Simulation summary

Ti4Nb3In (space group P4/mmm) / r²SCAN / Ti–Nb nearest-neighbor distance: 2.81 Å / Ti–In nearest-neighbor distance: 2.90 Å
trigonal Nb3TeI6Br (space group No. 156) / r2SCAN+rVV10 / Nb–Te nearest-neighbor distance: 2.70 Å / Nb–I nearest-neighbor distance: 2.75 Å / Nb–Br nearest-neighbor distance: 2.93 Å
rhombohedral Ba3Fe(BO3)3 (space group No. 148) / r2SCAN+U / B–O nearest-neighbor distance: 1.37 Å / Fe–O nearest-neighbor distance: 2.03 Å / Ba–O nearest-neighbor distance: 2.70 Å
orthorhombic ScCo2SiC (space group No. 63) / r²SCAN / Co–C nearest-neighbor distance: 1.72 Å / Co–Si nearest-neighbor distance: 2.27 Å / Sc–C nearest-neighbor distance: 2.45 Å
orthorhombic RbSCN (rubidium thiocyanate) (space group No. 62) / r2SCAN+rVV10 / C–N nearest-neighbor distance: 1.18 Å / C–S nearest-neighbor distance: 1.63 Å / Rb–N nearest-neighbor distance: 2.94 Å
cubic Pd6AuBi (space group No. 225) / r²SCAN / Pd–Au nearest-neighbor distance: 2.85 Å / Pd–Bi nearest-neighbor distance: 2.85 Å
tetragonal BaSnTe2 (space group No. 123) / r2SCAN+rVV10 / Ba–Te nearest-neighbor distance: 3.36 Å / Sn–Te nearest-neighbor distance: 3.36 Å
Pb2FePuO8 (space group Cmmm) / r²SCAN / Fe–O nearest-neighbor distance: 2.03 Å / Pu–O nearest-neighbor distance: 2.12 Å / Pb–O nearest-neighbor distance: 2.16 Å
cubic K4CuZn3F12 (space group No. 229) / r²SCAN / Cu–F nearest-neighbor distance: 2.02 Å / Zn–F nearest-neighbor distance: 2.02 Å / K–F nearest-neighbor distance: 2.86 Å
tetragonal Y3PdAu2 (space group No. 123) / r²SCAN / Y–Pd nearest-neighbor distance: 3.05 Å / Y–Au nearest-neighbor distance: 3.09 Å
rhombohedral Na4Rh3IrSe8 (space group No. 166) / r²SCAN / Ir–Se nearest-neighbor distance: 2.52 Å / Rh–Se nearest-neighbor distance: 2.52 Å / Na–Se nearest-neighbor distance: 2.98 Å
orthorhombic Sc4AsO2 (space group No. 66) / r²SCAN / Sc–O nearest-neighbor distance: 2.05 Å / Sc–As nearest-neighbor distance: 2.86 Å
tetragonal BaMg2PtAg (space group No. 107) / r²SCAN / Mg–Pt nearest-neighbor distance: 2.69 Å / Pt–Ag nearest-neighbor distance: 2.84 Å / Ba–Pt nearest-neighbor distance: 3.46 Å
monoclinic LaAgTe2 (space group No. 14) / r2SCAN+rVV10 / Ag–Te nearest-neighbor distance: 2.77 Å / La–Te nearest-neighbor distance: 3.25 Å
tetragonal AgCdFeF6 (space group No. 102) / r2SCAN+U / Fe–F nearest-neighbor distance: 1.94 Å / Cd–F nearest-neighbor distance: 2.21 Å / Ag–F nearest-neighbor distance: 2.35 Å
monoclinic YPt2In (space group No. 11) / r²SCAN / Pt–In nearest-neighbor distance: 2.76 Å / Y–Pt nearest-neighbor distance: 2.97 Å
monoclinic MgAl2Br8 (space group No. 15) / r2SCAN+rVV10 / Al–Br nearest-neighbor distance: 2.26 Å / Mg–Br nearest-neighbor distance: 2.66 Å
tetragonal MnPd5Sn (space group No. 123) / r²SCAN / Pd–Sn nearest-neighbor distance: 2.67 Å / Mn–Pd nearest-neighbor distance: 2.76 Å / shortest Pd–Pd distance: 2.76 Å
monoclinic Ti8Si2Sb (space group No. 12) / r²SCAN / Ti–Si nearest-neighbor distance: 2.57 Å / Ti–Sb nearest-neighbor distance: 2.86 Å
NbSnSb (space group Fmmm) / r²SCAN / shortest Nb–Nb distance: 2.86 Å / shortest Sn–Sn distance: 2.91 Å / Nb–Sb nearest-neighbor distance: 2.93 Å
hexagonal LiBeSb (space group No. 186) / r²SCAN / Be–Sb nearest-neighbor distance: 2.53 Å / Li–Be nearest-neighbor distance: 2.60 Å
cubic Cu5MgO8 (space group No. 216) / r²SCAN / Cu–O nearest-neighbor distance: 1.93 Å / Mg–O nearest-neighbor distance: 1.95 Å
SrAu2 (space group P6/mmm) / r²SCAN / shortest Au–Au distance: 2.74 Å / Sr–Au nearest-neighbor distance: 3.37 Å
rhombohedral NaLi3MnN3 (space group No. 148) / r²SCAN / Mn–N nearest-neighbor distance: 1.69 Å / Li–N nearest-neighbor distance: 1.98 Å / Na–N nearest-neighbor distance: 2.57 Å
ZrV3S6 (space group P6322) / r²SCAN / V–S nearest-neighbor distance: 2.41 Å / Zr–S nearest-neighbor distance: 2.55 Å
Ba2ZnGa2 (space group Immm) / r²SCAN / Zn–Ga nearest-neighbor distance: 2.53 Å / Ba–Ga nearest-neighbor distance: 3.54 Å
orthorhombic Rb2Mg3SiAs4 (space group No. 21) / r2SCAN+rVV10 / Si–As nearest-neighbor distance: 2.44 Å / Mg–As nearest-neighbor distance: 2.60 Å / Rb–As nearest-neighbor distance: 3.59 Å
rhombohedral Cs4Y3NpSe8 (space group No. 166) / r2SCAN+rVV10 / Y–Se nearest-neighbor distance: 2.89 Å / Np–Se nearest-neighbor distance: 2.95 Å / Cs–Se nearest-neighbor distance: 3.54 Å
orthorhombic Ba3Cu2Sn7 (space group No. 65) / r²SCAN / Cu–Sn nearest-neighbor distance: 2.65 Å / Ba–Sn nearest-neighbor distance: 3.43 Å
tetragonal LaRuRhSi2 (space group No. 119) / r²SCAN / Rh–Si nearest-neighbor distance: 2.39 Å / Ru–Si nearest-neighbor distance: 2.39 Å / La–Si nearest-neighbor distance: 3.26 Å
orthorhombic Ca6Au5Sn (space group No. 71) / r²SCAN / Ca–Au nearest-neighbor distance: 3.11 Å / Ca–Sn nearest-neighbor distance: 3.20 Å
triclinic NaCrF6 (space group No. 2) / r2SCAN+U / Cr–F nearest-neighbor distance: 1.76 Å / Na–F nearest-neighbor distance: 2.27 Å